DFT results

According to vdW-DF, In5AlN5As (P3m1) has a calculated band gap of 0.00 eV. According to r2SCAN, Pb2CdO2I2 (C2/m) has a calculated band gap of 2.56 eV. According to HSE06, ZrMoZn6 (P4/mmm) has a calculated band gap of 0.00 eV. At the HSE12 level, BaLaZn4 (P6/mmm) shows a calculated band gap of 0.00 eV. According to PBEsol, CdHgTe2 (P-4m2) (1/1 superlattice) has a calculated band gap of 0.00 eV. According to HSE03, La2ZnHgHf2As6 (Pm) has a calculated band gap of 0.00 eV. At the B3PW91 level, Ra2AuInO4 (P4/mmm) (remark: doubtful: the step to a band edge, which was taken from another method's bands, may not hold here) shows a calculated band gap of 3.05 eV. According to HSE06, LuAl2Ga2N5 (R3m) has a calculated band gap of 3.38 eV. According to HSE06, InAl4P3Bi2 (R3m) (using the InAl4P3Sb2 cell parameters) has a calculated band gap of 0.49 eV. According to HSE06, TiPdAg2 (Pmmn) has a calculated band gap of 0.00 eV. At the LDA level, AlB2N3 (Imm2) (+2% biaxial strain in the (010) plane) shows a calculated band gap of 3.13 eV. At the HSE06 level, CaYPd2 (P4/mmm) shows a calculated band gap of 0.00 eV. According to HSE06, Ag2SbOF5 (Imm2) has a calculated band gap of 3.10 eV. According to DD-PBE0, LaFBrI (R3m) has a calculated band gap of 4.93 eV. At the HSE06 level, Ge4SnSSe4 (R3m) shows a calculated band gap of 0.58 eV. At the ωB97X level, AgZn2GaSe4 (I-42m) shows a calculated band gap of 5.98 eV.